Relaxed structures from a DFT study of an O vacancy near the interface of orthorhombic Hf0.5Zr0.5O2(100) on amorphous Al2O3

They can include metastable forms and reference structures, such as a clean host or a free molecule. Learned potentials proposed many of the starting structures, and made any amorphous part.

A reaction's end (Al54HHf25O180Zr25, charge +1), relaxed in r2SCAN:
285
Lattice="11.3069 0 0 0.0483 11.343 0 0 0 24.4208" pbc="T T T"
O 7.103 3.95 0.033
O 6.168 1.607 0.072
O 8.604 6.115 0.143
O 3.605 8.172 0.121
O 7.532 8.704 0.15
O 4.483 10.766 0.1
O 1.363 3.388 0.15
O 4.689 4.489 0.206
O 10.074 10.053 0.385
O 8.998 2.178 0.507
O 11.113 6.44 0.506
O 1.8 10.96 0.519
Zr 6.412 11.117 0.956
Zr 1.907 1.63 1.132
Zr 4.132 6.384 1.064
Zr 8.851 4.238 1.151
Zr 11.103 8.306 1.27
Hf 1.074 5.053 1.421
Hf 5.531 3.045 1.456
Hf 7.535 7.202 1.526
Hf 3.256 9.728 1.472
Hf 9.873 0.609 1.551
O 3.78 1.819 1.791
O 8.168 10.947 1.966
O 10.646 4.033 2.052
O 1.558 8.592 2.071
O 5.919 6.138 2.237
O 9.435 7.907 2.428
O 0.412 1.128 2.491
O 2.791 5.631 2.53
O 5.09 10.211 2.479
O 7.307 3.403 2.552
O 6.061 1.217 2.69
O 3.871 7.991 2.733
O 1.626 3.392 2.774
O 8.365 5.66 2.79
O 10.579 10.254 2.853
O 0.367 6.418 3.076
O 7.091 8.528 3.112
O 2.643 10.941 3.117
O 9.393 1.754 3.215
O 4.87 3.921 3.22
Zr 4.35 0.641 3.727
Zr 8.802 9.656 3.714
Zr 11.145 2.885 3.781
Zr 2.118 7.426 3.796
Zr 6.583 5.121 3.878
Hf 7.557 1.837 4.074
Hf 3.067 4.078 4.116
Hf 9.878 6.367 4.075
Hf 5.325 8.656 4.097
Hf 0.804 10.894 4.099
O 3.164 2.015 4.621
O 10.001 4.333 4.65
O 0.941 8.857 4.641
O 7.707 11.113 4.619
O 5.44 6.615 4.699
O 0.144 1.276 5.131
O 2.409 5.819 5.132
O 9.211 8.092 5.093
O 4.681 10.393 5.129
O 6.939 3.523 5.19
O 5.797 1.303 5.364
O 1.307 3.548 5.404
O 8.094 5.829 5.377
O 3.553 8.126 5.38
O 10.358 10.369 5.425
O 8.839 2.015 5.827
O 4.348 4.287 5.837
O 11.129 6.56 5.803
O 6.621 8.851 5.807
O 2.08 11.075 5.836
Zr 1.951 1.784 6.41
Zr 8.75 4.081 6.416
Zr 4.229 6.363 6.413
Zr 11.009 8.63 6.402
Zr 6.506 10.905 6.393
Hf 9.981 0.612 6.723
Hf 5.497 2.873 6.748
Hf 0.967 5.142 6.725
Hf 7.767 7.42 6.711
Hf 3.26 9.697 6.744
O 6.086 6.249 7.248
O 3.79 1.706 7.291
O 10.587 3.977 7.295
O 1.542 8.573 7.286
O 8.319 10.815 7.304
O 0.457 1.105 7.744
O 2.738 5.651 7.72
O 7.267 3.406 7.776
O 9.527 7.947 7.762
O 5.054 10.196 7.807
O 6.152 1.151 8.034
O 8.458 5.668 7.985
O 3.907 7.953 8
O 10.655 10.199 8.028
O 1.616 3.384 8.053
O 0.38 6.286 8.447
O 9.403 1.761 8.486
O 4.899 3.973 8.49
O 7.168 8.504 8.454
O 2.689 10.804 8.5
Zr 4.392 0.583 9.049
Zr 6.627 5.162 9.017
Zr 2.127 7.385 9.01
Zr 11.112 2.863 9.056
Zr 8.846 9.716 9.079
Hf 9.888 6.395 9.344
Hf 0.826 10.83 9.295
Hf 7.607 1.86 9.417
Hf 3.098 4.013 9.364
Hf 5.388 8.586 9.401
O 5.369 6.542 9.821
O 3.19 1.97 9.932
O 0.939 8.816 9.905
O 10.061 4.367 9.988
O 7.716 11.182 9.965
O 0.189 1.194 10.323
O 2.44 5.734 10.252
O 6.999 3.586 10.377
O 9.313 8.118 10.412
O 8.062 5.897 10.538
O 4.744 10.336 10.518
O 10.309 10.443 10.629
O 5.739 1.351 10.715
O 1.309 3.484 10.729
O 3.526 8.07 10.665
O 6.795 8.908 11.002
O 8.887 2.026 11.172
O 4.362 4.242 11.218
O 11.131 6.612 11.178
O 2.106 10.919 11.194
Zr 1.888 1.563 11.542
Zr 4.114 6.282 11.636
Zr 11.078 8.766 11.638
Zr 8.638 4.17 11.65
Zr 6.529 10.879 11.703
Hf 0.817 5.067 11.895
Hf 7.896 7.436 11.944
Hf 3.399 9.555 12.104
Hf 10.022 0.622 12.162
Hf 5.359 2.762 12.197
O 5.923 6.852 12.332
O 10.468 4.124 12.656
O 2.375 5.926 12.745
O 8.454 10.691 12.694
O 3.448 1.986 12.754
O 1.517 8.544 12.787
O 0.393 1.639 12.949
O 7.102 3.43 12.988
O 8.351 5.729 13.08
O 9.693 8.101 13.12
O 11.117 10.364 13.121
O 6.145 0.951 13.221
O 5.213 9.817 13.193
O 3.827 7.729 13.436
O 7.404 8.275 13.827
O 9.423 1.987 13.928
Al 10.971 2.985 13.948
O 1.383 3.867 13.927
Al 5.642 7.825 13.871
O 2.872 10.464 13.896
Al 2.125 7.174 14.042
O 4.435 3.824 14.132
Al 8.689 9.528 14.065
Al 2.922 2.912 14.181
Al 1.206 9.93 14.187
Al 7.905 2.732 14.372
O 0.336 6.366 14.441
Al 7.676 5.738 14.693
Al 10.224 7.375 14.701
Al 6.404 0.359 14.847
O 5.943 6.109 14.783
Al 4.223 9.958 14.985
Al 4.494 5.194 15.197
O 1.565 8.431 15.284
O 7.8 10.59 15.252
O 8.074 4.162 15.428
Al 0.992 4.968 15.4
O 2.782 5.834 15.363
O 10.033 9.059 15.404
O 6.983 1.841 15.535
O 5.287 8.541 15.473
O 2.408 2.095 15.551
O 10.806 3.895 15.59
O 0.786 10.977 15.648
O 8.946 6.596 15.671
O 5.077 11.319 15.812
Al 1.693 0.903 16.49
O 3.25 9.91 16.514
Al 9.372 4.021 16.635
Al 11.02 9.962 16.587
Al 2.203 8.627 16.939
Al 8.232 10.354 16.939
O 4.5 4.934 16.961
Al 6.133 8.162 16.959
Al 7.319 2.015 17.229
O 1.195 5.21 17.219
O 9.078 2.379 17.284
O 7.882 8.667 17.299
O 6.719 6.494 17.398
O 9.835 10.944 17.436
Al 2.941 5.652 17.478
Al 8.614 6.905 17.468
Al 4.347 10.979 17.477
O 0.518 1.418 17.735
O 7.317 0.314 17.781
O 2.81 0.61 17.843
O 3.059 7.375 17.787
O 0.687 9.125 17.813
Al 5.996 4.904 17.915
O 5.353 9.385 17.928
O 6.442 3.234 17.992
O 8.928 5.129 18.005
Al 10.16 1.252 18.127
Al 0.163 5.879 18.534
O 5.043 0.228 19.023
Al 1.688 1.057 19.164
O 3.128 5.341 19.308
Al 0.103 8.364 19.37
Al 6.875 0.06 19.483
O 1.171 6.962 19.503
H 7.419 8.31 19.453
Al 4.911 9.259 19.602
O 1.7 2.795 19.747
O 10.905 4.6 19.668
O 6.006 5.025 19.685
O 10.186 1.98 19.775
Al 3.014 7.235 19.761
O 7.632 7.434 19.812
O 3.139 9.223 19.795
Al 9.153 4.927 19.87
O 4.864 7.507 19.902
O 0.55 11.161 19.98
O 8.679 0.077 20.14
O 9.847 8.911 20.08
Al 3.043 3.87 20.24
O 4.469 2.857 20.282
O 8.161 3.574 20.256
O 6.39 9.948 20.348
O 6.748 1.59 20.375
Al 0.097 3.087 20.389
Al 6.296 3.378 20.407
Al 6.172 6.546 20.448
O 2.79 0.545 20.52
Al 4.479 1.094 20.454
Al 8.57 1.862 20.662
Al 10.244 10.6 20.665
Al 2.049 10.255 20.774
O 0.829 8.921 21.003
O 9.193 6.034 21.242
Al 8.904 7.777 21.166
O 2.987 7.169 21.824
O 2.503 4.269 21.933
O 5.016 0.279 21.968
O 0.195 2.714 22.109
O 6.418 6.298 22.137
O 7.762 8.802 22.111
Al 6.346 10.281 22.115
O 6.24 3.56 22.234
O 8.708 2.03 22.419
O 0.424 6.279 22.419
Al 0.279 8.053 22.418
O 2.783 10.087 22.427
O 10.293 10.529 22.417
O 5.295 8.887 22.573
Al 2.104 5.866 22.651
O 9.851 7.891 22.829
Al 3.586 8.539 22.819
Al 1.773 2.952 22.909
Al 3.654 0.131 23.109
Al 6.601 7.818 23.18
O 2.728 1.584 23.384
Al 10.162 2.45 23.425
Al 7.237 2.497 23.355
Al 6.049 4.991 23.417
Al 10.066 6 23.35
O 7.42 10.907 23.422
Al 8.829 9.631 23.45
O 9.99 4.222 23.719
O 0.787 8.891 23.839
Al 0.251 10.648 23.83
O 11.132 1.07 24.223
O 2.399 5.826 24.377
O 5.922 6.708 24.378

A reaction's end (Al54HHf25O180Zr25, charge +1), relaxed in HSE06:
285
Lattice="11.3069 0 0 0.0483 11.343 0 0 0 24.4208" pbc="T T T"
O 6.197 1.597 0.106
O 7.13 3.973 0.072
O 3.633 8.167 0.12
O 7.572 8.653 0.111
O 4.503 10.762 0.098
O 1.406 3.386 0.197
O 4.712 4.492 0.247
O 8.679 6.085 0.251
O 10.093 10.082 0.383
O 8.943 2.157 0.483
O 11.176 6.483 0.547
O 1.826 10.991 0.527
Zr 6.416 11.123 0.977
Zr 4.162 6.386 1.078
Zr 1.922 1.634 1.164
Zr 8.868 4.223 1.207
Zr 11.114 8.354 1.256
Hf 1.097 5.059 1.446
Hf 5.539 3.042 1.481
Hf 7.569 7.206 1.532
Hf 3.262 9.729 1.47
Hf 9.876 0.611 1.567
O 3.792 1.822 1.815
O 8.169 10.944 1.966
O 10.662 4.057 2.105
O 1.553 8.615 2.086
O 5.935 6.18 2.254
O 9.468 7.917 2.434
O 0.422 1.138 2.51
O 2.813 5.642 2.538
O 5.096 10.218 2.471
O 7.308 3.409 2.578
O 6.066 1.213 2.708
O 3.867 8.002 2.736
O 1.637 3.398 2.799
O 8.366 5.662 2.828
O 10.574 10.273 2.857
O 0.402 6.404 3.117
O 7.113 8.55 3.109
O 2.659 10.956 3.114
O 9.401 1.785 3.205
O 4.887 3.946 3.227
Zr 4.355 0.637 3.735
Zr 8.81 9.652 3.72
Zr 11.159 2.892 3.797
Zr 2.123 7.428 3.8
Zr 6.59 5.129 3.886
Hf 7.568 1.841 4.09
Hf 3.082 4.084 4.129
Hf 9.898 6.363 4.086
Hf 5.34 8.649 4.095
Hf 0.815 10.895 4.104
O 3.196 2.023 4.635
O 7.74 11.118 4.629
O 10.026 4.338 4.68
O 5.462 6.622 4.717
O 0.964 8.862 4.654
O 0.158 1.28 5.132
O 2.425 5.828 5.137
O 9.226 8.097 5.092
O 4.7 10.391 5.117
O 6.948 3.533 5.196
O 5.818 1.297 5.37
O 1.327 3.546 5.411
O 8.106 5.827 5.388
O 3.569 8.123 5.38
O 10.382 10.367 5.425
O 8.856 2.032 5.821
O 4.363 4.305 5.842
O 11.141 6.577 5.813
O 6.639 8.865 5.797
O 2.103 11.093 5.825
Zr 1.96 1.785 6.409
Zr 8.755 4.086 6.419
Zr 4.231 6.366 6.414
Zr 11.015 8.632 6.4
Zr 6.515 10.899 6.388
Hf 9.988 0.614 6.718
Hf 5.503 2.873 6.748
Hf 0.969 5.144 6.728
Hf 7.768 7.421 6.712
Hf 3.263 9.697 6.739
O 3.791 1.722 7.297
O 10.589 3.992 7.304
O 6.081 6.271 7.261
O 1.539 8.595 7.298
O 8.321 10.829 7.304
O 0.463 1.114 7.73
O 2.741 5.663 7.718
O 7.271 3.413 7.769
O 9.53 7.957 7.755
O 5.054 10.204 7.79
O 6.149 1.151 8.026
O 1.617 3.389 8.047
O 8.451 5.676 7.977
O 3.896 7.958 7.998
O 10.654 10.205 8.017
O 0.39 6.303 8.443
O 7.174 8.525 8.446
O 9.415 1.769 8.47
O 4.909 3.986 8.485
O 2.698 10.82 8.487
Zr 4.396 0.58 9.034
Zr 11.116 2.862 9.041
Zr 6.626 5.166 9.007
Zr 2.124 7.389 9.004
Zr 8.852 9.719 9.061
Hf 9.887 6.399 9.336
Hf 0.833 10.823 9.284
Hf 7.615 1.854 9.406
Hf 3.104 4.015 9.356
Hf 5.386 8.582 9.395
O 5.378 6.543 9.829
O 3.222 1.976 9.93
O 0.95 8.819 9.913
O 10.076 4.373 9.973
O 7.724 11.173 9.963
O 2.441 5.738 10.243
O 0.211 1.195 10.294
O 7.008 3.589 10.353
O 9.299 8.126 10.397
O 8.068 5.892 10.514
O 4.744 10.342 10.502
O 10.318 10.437 10.604
O 5.756 1.346 10.695
O 1.32 3.478 10.697
O 3.528 8.071 10.661
O 6.764 8.905 10.995
O 8.9 2.039 11.136
O 4.355 4.254 11.224
O 11.124 6.624 11.161
O 2.119 10.934 11.181
Zr 1.902 1.568 11.513
Zr 8.641 4.17 11.617
Zr 4.099 6.291 11.634
Zr 11.062 8.763 11.623
Zr 6.519 10.869 11.685
Hf 0.824 5.069 11.855
Hf 7.867 7.434 11.928
Hf 10.019 0.614 12.134
Hf 3.384 9.555 12.108
Hf 5.357 2.749 12.166
O 5.898 6.836 12.347
O 10.47 4.128 12.611
O 3.453 1.992 12.739
O 2.348 5.965 12.724
O 8.44 10.7 12.667
O 1.487 8.549 12.795
O 0.406 1.621 12.9
O 7.103 3.416 12.95
O 8.318 5.72 13.04
O 9.657 8.106 13.078
O 11.104 10.362 13.091
O 6.121 0.944 13.189
O 5.184 9.831 13.188
O 3.807 7.737 13.426
O 1.412 3.875 13.834
O 7.362 8.309 13.777
O 9.438 1.973 13.859
Al 10.999 2.965 13.864
Al 5.617 7.826 13.87
O 2.845 10.451 13.902
Al 2.095 7.189 14.04
Al 8.659 9.539 14.042
Al 2.917 2.901 14.168
O 4.405 3.832 14.188
Al 1.174 9.925 14.186
Al 7.926 2.716 14.313
O 0.29 6.367 14.466
Al 7.64 5.718 14.652
Al 10.169 7.38 14.657
Al 6.372 0.362 14.818
O 5.912 6.094 14.818
Al 4.194 9.95 14.991
Al 4.434 5.212 15.24
O 7.776 10.61 15.22
Al 1.01 4.942 15.343
O 1.549 8.431 15.299
O 10.022 9.073 15.35
O 8.144 4.155 15.352
O 2.723 5.864 15.36
O 7.002 1.836 15.478
O 2.339 2.094 15.52
O 10.884 3.802 15.483
O 5.242 8.52 15.479
O 8.827 6.687 15.577
O 0.756 10.973 15.645
O 5.055 11.317 15.803
Al 1.658 0.901 16.486
Al 9.476 3.989 16.497
O 3.232 9.904 16.53
Al 10.979 9.952 16.572
Al 8.178 10.379 16.914
O 4.392 5.018 17.028
Al 6.1 8.169 16.967
Al 2.168 8.638 16.959
Al 7.348 2.061 17.16
O 9.108 2.406 17.246
O 1.156 5.075 17.205
O 7.783 8.711 17.227
Al 8.577 6.998 17.393
O 9.794 10.938 17.42
O 6.737 6.481 17.454
Al 4.329 10.984 17.482
Al 2.815 5.678 17.582
O 0.487 1.397 17.749
O 9.589 5.316 17.659
O 7.317 0.376 17.764
O 2.784 0.622 17.839
O 6.513 3.35 17.813
O 0.676 9.174 17.815
Al 5.912 4.93 17.933
O 2.947 7.399 17.924
H 9.967 7.714 17.878
O 5.322 9.41 17.92
Al 10.122 1.241 18.123
Al 11.219 5.501 18.435
O 5.045 0.262 19.012
Al 1.643 1.05 19.166
O 0.6 6.817 19.244
O 3.025 5.413 19.421
Al 0.076 8.414 19.353
Al 6.88 0.115 19.47
Al 5.052 9.257 19.617
O 5.835 4.954 19.702
O 10.148 1.986 19.768
O 1.631 2.822 19.762
Al 3.261 7.251 19.849
O 5.11 7.494 19.85
O 10.689 4.587 19.883
O 8.117 6.666 19.855
O 3.297 9.171 19.906
O 0.539 11.099 19.982
O 8.666 0.118 20.139
O 9.868 8.88 20.182
O 6.748 1.656 20.337
O 4.405 2.843 20.333
O 8.083 3.681 20.325
Al 2.991 3.88 20.291
Al 4.438 1.076 20.45
Al 9.034 5.107 20.372
Al 6.39 6.444 20.38
O 6.437 10.026 20.374
O 2.758 0.523 20.496
Al 0.029 3.076 20.451
Al 6.222 3.391 20.524
Al 8.542 1.928 20.656
Al 10.204 10.62 20.672
Al 2.087 10.213 20.765
O 0.959 8.797 20.935
Al 8.971 7.687 21.261
O 9.297 5.979 21.842
O 3.093 7.141 21.802
O 4.998 0.293 21.968
O 2.483 4.271 21.976
O 6.421 6.245 22.112
O 7.755 8.698 22.05
Al 6.334 10.301 22.127
O 0.196 2.693 22.153
O 6.226 3.519 22.321
O 8.731 2.085 22.41
Al 0.309 8.115 22.428
O 2.795 10.087 22.432
O 10.362 10.579 22.408
O 0.495 6.361 22.48
O 5.317 8.887 22.566
Al 2.148 5.89 22.675
Al 3.619 8.551 22.822
O 9.907 8.039 22.919
Al 1.769 2.955 22.952
Al 3.649 0.134 23.128
Al 6.61 7.779 23.14
O 2.728 1.586 23.399
Al 7.31 2.498 23.445
Al 6.06 4.981 23.446
Al 8.853 9.583 23.442
O 7.441 10.861 23.411
Al 10.174 2.451 23.462
Al 10.131 5.988 23.456
O 0.841 8.947 23.846
Al 0.268 10.686 23.835
O 10.091 4.196 23.859
O 11.139 1.096 24.274
O 2.445 5.824 24.397
O 5.947 6.684 24.364

A reaction's end (Al54HHf25O180Zr25, charge +1), relaxed in HSE06:
285
Lattice="11.3069 0 0 0.0483 11.343 0 0 0 24.4208" pbc="T T T"
O 6.191 1.6 0.094
O 7.113 3.967 0.073
O 3.612 8.167 0.119
O 7.555 8.648 0.089
O 4.476 10.76 0.082
O 1.395 3.382 0.178
O 4.701 4.492 0.227
O 8.649 6.08 0.187
O 10.073 10.045 0.38
O 8.937 2.156 0.469
O 11.141 6.458 0.504
O 1.806 10.975 0.509
Zr 6.393 11.129 0.966
Zr 1.91 1.628 1.144
Zr 4.144 6.378 1.064
Zr 8.861 4.223 1.182
Zr 11.104 8.303 1.257
Hf 1.079 5.054 1.427
Hf 5.531 3.045 1.468
Hf 7.559 7.198 1.508
Hf 3.249 9.727 1.468
Hf 9.858 0.605 1.557
O 3.777 1.822 1.802
O 8.147 10.946 1.95
O 10.65 4.05 2.089
O 1.541 8.615 2.077
O 5.928 6.175 2.237
O 9.446 7.915 2.422
O 0.41 1.137 2.492
O 2.793 5.644 2.526
O 5.083 10.223 2.462
O 7.301 3.409 2.571
O 6.051 1.218 2.705
O 3.857 8.003 2.736
O 1.624 3.4 2.792
O 8.362 5.662 2.805
O 10.547 10.285 2.867
O 0.376 6.433 3.079
O 7.097 8.544 3.091
O 2.645 10.959 3.108
O 9.39 1.782 3.196
O 4.876 3.952 3.216
Zr 4.343 0.636 3.732
Zr 8.788 9.648 3.712
Zr 11.148 2.887 3.787
Zr 2.114 7.43 3.794
Zr 6.585 5.128 3.872
Hf 7.558 1.844 4.085
Hf 3.072 4.084 4.122
Hf 9.885 6.364 4.082
Hf 5.331 8.647 4.092
Hf 0.801 10.895 4.103
O 3.192 2.026 4.632
O 7.735 11.119 4.626
O 10.023 4.34 4.671
O 5.458 6.62 4.709
O 0.959 8.864 4.652
O 0.154 1.282 5.126
O 2.417 5.829 5.125
O 9.222 8.1 5.086
O 4.697 10.391 5.114
O 6.942 3.536 5.19
O 5.815 1.297 5.375
O 1.322 3.546 5.413
O 8.104 5.829 5.384
O 3.565 8.123 5.384
O 10.387 10.368 5.442
O 8.854 2.034 5.819
O 4.357 4.306 5.838
O 11.14 6.578 5.803
O 6.64 8.865 5.793
O 2.102 11.095 5.824
Zr 1.956 1.785 6.409
Zr 8.752 4.085 6.417
Zr 4.231 6.365 6.413
Zr 11.013 8.631 6.405
Zr 6.513 10.9 6.391
Hf 9.983 0.616 6.726
Hf 5.498 2.877 6.749
Hf 0.966 5.145 6.728
Hf 7.766 7.422 6.716
Hf 3.26 9.699 6.743
O 3.786 1.727 7.303
O 10.583 3.998 7.308
O 6.08 6.274 7.261
O 1.536 8.599 7.302
O 8.316 10.833 7.313
O 0.46 1.116 7.732
O 2.736 5.67 7.711
O 7.268 3.417 7.765
O 9.529 7.958 7.759
O 5.053 10.21 7.792
O 6.146 1.157 8.038
O 8.449 5.679 7.989
O 3.899 7.962 8.008
O 10.647 10.208 8.036
O 1.613 3.395 8.055
O 0.388 6.307 8.447
O 9.412 1.778 8.478
O 4.909 3.993 8.486
O 7.175 8.529 8.45
O 2.697 10.822 8.494
Zr 4.395 0.584 9.045
Zr 11.115 2.866 9.049
Zr 6.63 5.163 9.015
Zr 2.127 7.388 9.011
Zr 8.852 9.716 9.078
Hf 9.891 6.396 9.35
Hf 0.833 10.82 9.296
Hf 7.614 1.856 9.417
Hf 3.106 4.011 9.365
Hf 5.392 8.58 9.405
O 5.391 6.544 9.836
O 3.214 1.975 9.939
O 0.953 8.818 9.924
O 10.084 4.374 9.994
O 7.732 11.178 9.977
O 2.457 5.74 10.243
O 0.209 1.197 10.302
O 7.03 3.594 10.352
O 9.309 8.123 10.414
O 8.076 5.89 10.545
O 4.755 10.34 10.511
O 10.323 10.437 10.632
O 5.754 1.352 10.711
O 1.321 3.484 10.716
O 3.541 8.067 10.672
O 6.789 8.907 11.008
O 8.904 2.036 11.159
O 4.372 4.25 11.223
O 11.133 6.625 11.174
O 2.126 10.933 11.193
Zr 1.891 1.567 11.525
Zr 8.639 4.167 11.646
Zr 4.112 6.285 11.64
Zr 11.071 8.762 11.643
Zr 6.526 10.872 11.694
Hf 0.814 5.066 11.88
Hf 7.88 7.426 11.954
Hf 3.399 9.552 12.115
Hf 10.023 0.623 12.164
Hf 5.343 2.747 12.207
O 5.909 6.847 12.352
O 10.463 4.135 12.644
O 2.358 5.953 12.73
O 8.445 10.701 12.704
O 3.428 1.998 12.754
O 1.514 8.555 12.788
O 0.4 1.648 12.923
O 7.109 3.404 12.969
O 8.336 5.723 13.094
O 9.681 8.104 13.123
O 11.118 10.362 13.115
O 6.11 0.928 13.204
O 5.212 9.806 13.199
O 3.823 7.723 13.454
O 7.397 8.269 13.824
O 9.443 1.987 13.9
Al 10.984 2.992 13.926
O 1.375 3.895 13.893
Al 5.637 7.821 13.894
O 2.877 10.457 13.903
Al 2.109 7.182 14.042
O 4.412 3.83 14.132
Al 8.679 9.524 14.06
Al 2.896 2.925 14.176
Al 1.208 9.931 14.184
Al 7.936 2.74 14.355
O 0.303 6.388 14.469
Al 7.676 5.742 14.72
Al 10.176 7.376 14.724
Al 6.4 0.343 14.828
O 5.935 6.097 14.812
Al 4.228 9.954 14.997
Al 4.466 5.196 15.199
O 1.574 8.441 15.286
O 7.776 10.554 15.257
O 8.118 4.159 15.415
Al 0.973 4.982 15.396
O 2.744 5.831 15.361
O 10.019 9.067 15.408
O 7.023 1.815 15.488
O 2.347 2.123 15.54
O 5.302 8.54 15.505
O 10.829 3.871 15.569
O 0.783 10.982 15.641
O 8.894 6.64 15.725
O 5.075 11.328 15.807
Al 1.67 0.917 16.49
O 3.255 9.926 16.525
Al 9.413 4.003 16.631
Al 11.024 9.963 16.576
Al 2.223 8.629 16.934
Al 8.221 10.336 16.936
O 4.432 4.917 16.953
Al 6.112 8.167 17.02
Al 7.343 2.015 17.179
O 1.137 5.244 17.232
O 9.096 2.361 17.277
O 7.878 8.662 17.407
Al 2.892 5.662 17.485
O 6.665 6.474 17.459
O 9.828 10.909 17.451
Al 4.346 11.008 17.483
Al 8.515 6.862 17.591
O 0.489 1.4 17.743
O 7.323 0.321 17.759
O 2.798 0.639 17.835
O 3.099 7.381 17.774
O 0.706 9.134 17.802
O 6.473 3.267 17.866
Al 5.903 4.871 17.923
O 5.345 9.431 17.949
O 9.16 5.17 17.958
Al 10.133 1.228 18.173
Al 0.122 5.867 18.59
O 5.056 0.316 18.998
Al 1.666 1.094 19.156
O 3.141 5.334 19.301
Al 0.102 8.273 19.287
H 9.018 9.009 19.377
Al 6.866 0.122 19.463
O 1.247 6.949 19.492
Al 4.979 9.228 19.632
O 5.865 4.947 19.689
O 10.192 2.068 19.775
O 1.677 2.833 19.753
O 10.855 4.708 19.815
O 8.017 6.796 19.787
Al 3.081 7.216 19.757
O 5 7.485 19.874
O 3.194 9.178 19.853
Al 9.073 5.128 20.011
O 9.722 8.963 20.045
O 0.542 11.199 19.975
O 8.74 0.151 20.059
O 4.447 2.839 20.347
O 8.123 3.693 20.268
Al 3.046 3.88 20.254
Al 4.434 1.084 20.449
O 6.792 1.641 20.363
Al 0.082 3.166 20.422
Al 6.307 6.462 20.364
O 6.402 10.029 20.362
O 2.763 0.525 20.49
Al 6.271 3.387 20.497
Al 8.58 1.971 20.633
Al 2.033 10.233 20.735
Al 10.276 10.703 20.688
O 0.688 8.945 20.929
Al 8.864 7.57 21.3
O 9.3 5.889 21.659
O 3.01 7.176 21.814
O 2.502 4.282 21.944
O 4.972 0.291 21.967
O 7.723 8.699 22.033
O 0.208 2.727 22.129
O 6.427 6.269 22.097
Al 6.294 10.311 22.119
O 6.262 3.533 22.3
O 8.737 2.07 22.395
O 0.465 6.324 22.449
Al 0.285 8.075 22.416
O 2.74 10.079 22.406
O 10.29 10.575 22.417
O 5.275 8.896 22.553
Al 2.13 5.885 22.659
O 9.864 7.986 22.822
Al 3.575 8.548 22.817
Al 1.78 2.968 22.927
Al 3.61 0.122 23.11
Al 6.566 7.795 23.134
O 2.711 1.584 23.39
Al 10.179 2.442 23.431
Al 7.317 2.496 23.43
Al 6.064 4.983 23.427
Al 10.091 5.934 23.354
Al 8.825 9.588 23.417
O 7.411 10.857 23.398
O 10.066 4.181 23.829
O 0.796 8.915 23.829
Al 0.242 10.659 23.84
O 11.121 1.076 24.25
O 5.92 6.685 24.348
O 2.423 5.82 24.383
